BEEF-vdW on rescaled rev-vdW-DF2 geometries gives outward N transport at the MnP-type RhSi(011) surface terminated by Si (cell axes ordered b < a < c, 5.1 atoms/nm² of N (4 per cell), weakest-bound adatom, from the most stable site no deeper than 2.15 Å out to the most stable surface site, remaining adatoms on the surface) (remark: not checked against measurements; the saddle leads to a state with another adatom moved) an overall energy barrier without zero-point correction of 1.04 eV.

HSE06-D3(BJ)//r2SCAN+rVV10 with a ωB97M-V cluster correction gives the etch step (*O)3Si(OH) + HF(g) + NH3(g) → (*O)2SiF(OH) + *OH + NH3(g) (HF breaking the Si-O back bond, with NH3 as the proton's relay) on amorphous SiO2 with 2.1 OSiMe3 and 2.1 OH per nm² (at the Si that starts bonded to O at 1.60, O at 1.61, O at 1.62 and O at 1.65 Å, whose 1.61 Å bond breaks, 1.45 nm² cell) (remark: r2SCAN+rVV10 missed its lab check on barriers; a better way to the gas may need less; a lower path may exist; a proton is already shared or passed in the adsorbed state; one patch of a glass that a learned potential made; one site of one small amorphous model) an overall energy barrier (largest increase from any state to a subsequent one, including desorption) of 2.09 eV.

RPBE on rescaled rev-vdW-DF2 geometries gives inward diffusion of F at the Si-terminated (021) facet of C49-TiSi2 (axes a < c < b, 1.2 F atoms/nm², from its most stable site up to 2.37 Å deep to that 2.37 to 4.73 Å deep) (remark: not checked against measurements; the real surface would probably be partly covered by its own adatoms; a host atom moved far off its site; metastable, as a structure with a displaced host atom lies lower; a lower route may have been missed) an overall energy barrier without zero-point correction of 1.02 eV.

r2SCAN+rVV10 gives the reaction O-H* + Zr(NEt2)4 → O-Zr(NEt2)3* + HNEt2 (first ligand exchange) on hydroxylated m-ZrO2(-111) with 4.5 bridging OH per nm² (cell area 1.33 nm²) (remark: this method missed its lab check on barriers; a barrierless path may exist; includes a rearrangement after desorption) an overall energy barrier including desorption (largest rise from any state to a subsequent one) of 0.19 eV.

r2SCAN+rVV10 on rescaled rev-vdW-DF2 geometries gives inward diffusion of H at the Al-terminated NiAl(100) surface (the most weakly bound atom of an adsorbed layer of 10.6 H atoms/nm² (7 per cell), with the others left on the surface, from its most stable site up to 2.15 Å deep to that 2.15 to 4.3 Å deep) (remark: not checked against measurements) an overall energy barrier without zero-point correction of 0.87 eV.

BEEF-vdW on rescaled rev-vdW-DF2 geometries predicts that N migration toward the interior of CoSi at its Co/Si-terminated (100) facet (5.1 nitrogen adatoms per square nanometer (4 per cell), all left on the surface but the most weakly bound, which moves from its best surface site to its best buried site no deeper than 2.15 Å) (remark: not checked against measurements; metastable, as a structure with two adatoms bonded lies lower; the saddle leads to a state with a displaced host atom) has an overall energy barrier without zero-point correction of 0.84 eV.

HSE06-D3(BJ)//r2SCAN+rVV10 predicts that the ligand transfer F* + SiBr(CH3)3 → Br* + SiF(CH3)3, which hands Br to a top La atom (originally bonded to 9 F) on LaF3(0001) (1.33 nm² cell) (remark: r2SCAN+rVV10 missed its lab check on barriers; a more strongly bound state lies off this path; includes a rearrangement after desorption) has an overall barrier including desorption (largest rise from any state to a later one) of 0.74 eV.

rev-vdW-DF2//r2SCAN+rVV10 gives the reaction O-H* + ZnCl2 → O-ZnCl* + HCl (first ligand exchange) on hydroxylated m-HfO2(-111) slab carrying 2.3 terminal OH and 2.3 bridging OH groups per square nanometre (cell area 1.31 nm²) (remark: r2SCAN+rVV10 missed its lab check on barriers; the path ends above the lowest product, and the step's own rise may be far lower) an overall energy barrier including desorption (largest rise from any state to a subsequent one) of 2.63 eV.

r2SCAN+rVV10 on rescaled rev-vdW-DF2 geometries predicts that C in-diffusion at Al-terminated Al3Ta(110) (1.4 × 10¹⁴ C atoms/cm², from the preferred adsorption site to the preferred site up to 2.15 Å below the surface) (remark: not checked against measurements) has an overall energy barrier without zero-point correction of 1.17 eV.

ωB97M-V//r2SCAN+rVV10 predicts that the ligand transfer F* + Hacac → acac* + HF, which hands acac to a top Ga atom (originally bonded to 5 F) on GaF3 (amorphous) (1.39 nm² supercell) (remark: r2SCAN+rVV10 missed its lab check on barriers; a lower path may exist; one site of one small amorphous model; other bonds change too; the product has a lower form) has an overall barrier including desorption (largest rise from any state to a later one) of 1.56 eV.

BEEF-vdW on rescaled rev-vdW-DF2 geometries predicts that outward migration of atomic nitrogen at the scandium-terminated (010) surface of ScSi (axes c < a < b, 1.7 N atoms/nm², from its most stable site 2.15 to 4.3 Å deep to that up to 2.15 Å deep) (remark: not checked against measurements; run without spin, though it may be magnetic) has an overall energy barrier without zero-point correction of 1.00 eV.

RPBE on rescaled rev-vdW-DF2 geometries gives nitrogen diffusion toward the stepped Ru(10-15) surface from below (N coverage 9.9 atoms/nm² (10 per cell), most weakly bound atom moving from its most stable subsurface site (depth ≤ 2.15 Å) to its most stable surface site, the rest staying adsorbed) (remark: not checked against measurements; the saddle leads to a state with another adatom moved) an overall energy barrier without zero-point correction of 1.42 eV.

r2SCAN+rVV10 on rescaled rev-vdW-DF2 geometries predicts that inward diffusion of H at the Si-terminated hexagonal MoSi2(10-11) surface (1.4 H atoms/nm², from its most stable site on the surface to that up to 2.15 Å deep) (remark: not checked against measurements) has an overall energy barrier without zero-point correction of 1.20 eV.

rev-vdW-DF2 predicts that F in-diffusion at the Ni-terminated δ-Ni2Si(100) surface (axis convention b < a < c, the least-bound F of an adlayer with θ(F) = 9.6 nm⁻² (5 per cell), other F atoms remaining on the surface, hop from the preferred adsorption site to the preferred site 0–2.15 Å deep) (remark: not checked against measurements; the layer reconstructs the surface, and other reconstructions may be lower; metastable, as a structure with another adatom moved lies lower; the saddle leads to a state with another adatom moved) has an overall energy barrier without zero-point correction of 2.64 eV, a zero-point energy correction to the barrier of -0.03 eV and a pre-exponential factor k0 of the rate coefficient at 300 °C of 6.2e+12 s⁻¹.

RPBE on rescaled rev-vdW-DF2 geometries predicts that outdiffusion of atomic nitrogen at the silicon/titanium-terminated TiSi(210) surface (axes b < c < a, the most weakly bound atom of an adsorbed layer of 5.1 N atoms/nm² (5 per cell), with the others left on the surface, from its most stable site 2.15 to 4.3 Å deep to that up to 2.15 Å deep) (remark: not checked against measurements) has an overall energy barrier without zero-point correction of 0.97 eV.

RPBE on rescaled rev-vdW-DF2 geometries gives N penetration into γ-TiAl through its Al-terminated (110) surface (indices of the four-atom cell, 1.5 N atoms/nm², from its most stable site on the surface to that up to 2.15 Å deep) (remark: not checked against measurements) an overall energy barrier without zero-point correction of 1.63 eV.

ωB97M-V//r2SCAN+rVV10 gives the ligand transfer F* + Sn(acac)2 → acac* + SnF(acac), which hands acac to a top Hf atom (originally bonded to 6 F) on HfF4(100) (1.52 nm² cell) (remark: r2SCAN+rVV10 missed its lab check on barriers; a lower path may exist; a more strongly bound state lies off this path; no saddle was found) an overall barrier including desorption (largest rise from any state to a later one) of 0.70 eV.

ωB97M-V//r2SCAN+rVV10 predicts that the ligand transfer F* + SiCl4 → Cl* + SiFCl3, which hands Cl to a top Zn atom (originally bonded to 5 F) on ZnF2 surface with (110) orientation (1.65 nm² supercell) (remark: r2SCAN+rVV10 missed its lab check on barriers; a more strongly bound state lies off this path) has an overall barrier including desorption (largest rise from any state to a later one) of 0.60 eV.

RPBE//r2SCAN+rVV10 gives the reaction O-H* + O-Zn(OH)* → (O)2Zn* + H2O (condensation; following O-H* + ZnMe2 → O-ZnMe* + CH4 and then O-ZnMe* + H2O → O-Zn(OH)* + CH4; the grafted Zn is bonded to one O and two OH of the surface) on hydroxylated α-Al2O3(0001) with 15.3 bridging OH per nm² (cell area 1.37 nm²) (remark: not checked against measurements; the path ends above the lowest product, and the step's own rise may be far lower) an overall energy barrier including desorption (largest rise from any state to a subsequent one) of 1.90 eV.

HSE06-D3(BJ)//r2SCAN+rVV10 predicts that the etch step (*Ge)2(*GeH)Ge• + Br2(g) → (*Ge)2(*GeH)GeBr + Br(g) (the dangling bond taking Br from Br2) on Ge(100)-(2×1), with one H on each dimer atom (1.28 nm² cell) (remark: this method missed its lab check on barriers; no saddle was found; other bonds change too; semilocal DFT tends to lower or remove radicals' barriers) has an overall energy barrier (largest increase from any state to a subsequent one, including desorption) of 1.21 eV.

ωB97M-V//r2SCAN+rVV10 predicts that the reaction O-H* + Hf(NMe2)4 → O-Hf(NMe2)3* + HNMe2 (first ligand exchange) on hydroxyl-terminated hexagonal La2O3(0001) with a surface OH density of 10.0 nm⁻² (1.20 nm² supercell) (remark: r2SCAN+rVV10 missed its lab check on barriers; the path ends above the lowest product, and the step's own rise may be far lower) has an overall energy barrier including desorption (largest rise from any state to a later one) of 0.74 eV.

RPBE on rescaled rev-vdW-DF2 geometries gives inward diffusion of H at the Mo(100) surface (1.3 H atoms/nm², from its most stable site up to 2.15 Å deep to that 2.15 to 4.3 Å deep) (remark: the same calculation in rev-vdW-DF2 missed its lab check) an overall energy barrier without zero-point correction of 0.35 eV.

rev-vdW-DF2 predicts that out-diffusion of hydrogen at the (100) face of tungsten (from the preferred subsurface site in the top 2.15 Å to the preferred adsorption site, at 1.2 H atoms per nm²) (remark: this method missed its lab check) has an overall energy barrier without zero-point correction of 0.00 eV, a zero-point energy correction to the barrier of -0.03 eV and a pre-exponential factor k0 of the rate coefficient at 300 °C of 9.5e+12 s⁻¹.

r2SCAN+rVV10 on rescaled rev-vdW-DF2 geometries gives outward diffusion of O at the Si-terminated tetragonal WSi2(112) surface (the most weakly bound atom of an adsorbed layer of 4.8 O atoms/nm² (4 per cell), with the others left on the surface, from its most stable site 2.15 to 4.3 Å deep to that up to 2.15 Å deep) (remark: not checked against measurements; a lower route may have been missed) an overall energy barrier without zero-point correction of 0.76 eV.

r2SCAN+rVV10 gives the ligand transfer F* + Al(C2H5)3 → C2H5* + AlF(C2H5)2, which hands C2H5 to a top Al atom (originally bonded to 6 F) on six-coordinate site of α-AlF3(01-12) (1.92 nm² supercell) (remark: this method missed its lab check on barriers; a higher saddle may lie on the way; a lower path may exist; a more strongly bound state lies off this path; the product has a lower form) an overall barrier including desorption (largest rise from any state to a later one) of 2.94 eV.

BEEF-vdW on rescaled rev-vdW-DF2 geometries predicts that outward migration of atomic nitrogen at the aluminum-terminated (110) surface of Al3Ti (from the preferred subsurface site in the top 2.15 Å to the preferred adsorption site, at 1.4 N atoms per nm²) (remark: not checked against measurements) has an overall energy barrier without zero-point correction of 0.97 eV.

RPBE//r2SCAN+rVV10 gives the reaction O-H* + Zr(NMe2)4 → O-Zr(NMe2)3* + HNMe2 (first ligand exchange) on OH-terminated β-Ga2O3(010) with 5.8 terminal OH/nm² plus 5.8 bridging OH/nm² (1.37 nm² supercell) (remark: r2SCAN+rVV10 missed its lab check on barriers; a barrierless path may exist; a surface atom is also pulled from its site; other bonds change too; the path ends above the lowest product, and the step's own rise may be far lower) an overall energy barrier including desorption (largest rise from any state to a later one) of 1.02 eV.

r2SCAN+rVV10 gives the reaction N-TaCl4* + H → N-TaCl3* + HCl (ligand's removal by a hydrogen atom; following N-H* + TaCl5 → N-TaCl4* + HCl; the grafted Ta is bonded to one N of the surface) on θ-TaN(0001), with a full layer of NH in the places of the next N (0.89 nm² cell) (remark: not checked against measurements; a structure isn't fully relaxed; its electronic state is in doubt) an overall energy barrier including desorption (largest rise from any state to a later one) of 0.57 eV.

ωB97M-V//r2SCAN+rVV10 predicts that the ligand transfer F* + SiCl(CH3)3 → Cl* + SiF(CH3)3, which hands Cl to a top Zn atom (originally bonded to 4 F and 1 O) on fluorinated (10-10)-oriented wurtzite ZnO, fluorine areal density 11.9×10¹⁴ cm⁻² (1.34 nm² supercell) (remark: r2SCAN+rVV10 missed its lab check on barriers; a more strongly bound state lies off this path; the surface is metastable, as it has a lower form) has an overall barrier including desorption (largest rise from any state to a later one) of 0.65 eV.